Simulation summary

- Zn2Cu2Ca3Sb4 [P-3m1], neutral Zn-on-Sb antisite defect (Zn_Sb) (4-fold site), 44-atom cell, μ_i = μ_i(pure element): HSE (remark: doubtful: it includes the strain energy of another functional's geometry) energy of formation 2.33 eV
- MnBaCO3F2 [P63/m], substitutional Sr impurity at the Ba site (Sr_Ba), substituted fraction x = 1/6: r²SCAN substitution energy E_sub 0.47 eV
- SnAg2FCl5 [I4mm]: GGA-PBEsol ρ 3.242 g/cc, mean NN distance 2.377 angstrom, unit-cell parameter a 7.337 angstrom, unit cell dimension c 10.10 angstrom, average distance from Ag to its 12 nearest neighbors 3.642 angstrom
- Al2Ni3Sr [P6/mmm], substitutional In impurity at the Al site (In_Al), substituted fraction x = 1/12: OFR2 near-Fermi-level density of states (DOS, window half-width ≈ 0.4 eV) 0.457 states/eV per atom
- CuUAs2 [P4/nmm], substitutional Ag impurity at the Cu site (Ag_Cu), substituted fraction x = 1/8: HSE (remark: doubtful: it includes the strain energy of another functional's geometry) substitution energy E_sub 0.47 eV
- NaH2I [P21/m], Te substituting for I, 1 in 8: rev-vdW-DF2 net magnetic moment of the simulation cell (spin only) 0.999 Bohr magnetons, largest local magnetic moment (spin contribution) 0.402 Bohr magnetons
- Cu5Pt2Rh [I4/mmm], neutral Rh-on-Cu antisite defect (Rh_Cu) (next to 6 Cu, 4 Pt and 2 Rh), 32-atom cell, μ_i = μ_i(pure element): GGA-PBEsol energy of formation 0.24 eV
- SnNiBaGe2 [I4mm]: SevenNet-0 (machine-learned potential) (remark: without LO-TO splitting) maximum zone-center phonon frequency (no LO-TO splitting) 174 cm^-1
- Ni3Pt2Co(10-10) surface [P-3m1], 4.6 Å thick film: DFT-LDA magnetization M 0.81 Bohr magnetons per atom
- AlPd6La2 [P-3m1]: r²SCAN unit-cell parameter a 5.781 angstrom, unit cell dimension c 5.913 angstrom, ρ 9.152 g/cc, mean NN distance 2.594 angstrom, mean nearest-neighbour (NN) separation for palladium 2.489 angstrom
- SnPbMgSe3(11-20) surface [P3m1], 6.2 Å thick film: GGA-PBEsol ionization energy 4.47 eV
- silver thioaluminate(11-20) surface [R-3m], 12.3 Å thick film: HSEsol electron affinity (EA) 3.89 eV
- Ag2MgGeTe4(1 0 0) surface [I-42m], 6.3 Å thick film: WC electron affinity (EA) 3.98 eV
- CrCo5, (100) film, about 7 Å thick ({110} on the underlying cubic axes): r²SCAN (remark: doubtful) electron work function 4.60 eV
- AlCuPt2 [P4/mmm], substitutional Sn impurity at the Pt site (Sn_Pt), substituted fraction x = 1/16: r²SCAN near-Fermi-level density of states (DOS, window half-width ≈ 0.4 eV) 0.271 states/eV per atom
- TaLa2NaO6 [R3], substitutional S impurity at the O site (S_O) (site 1 of 2), substituted fraction x = 1/24: GGA-PBEsol computed maximum gap around the Fermi energy 3.561 eV, computed HOMO-LUMO gap 3.561 eV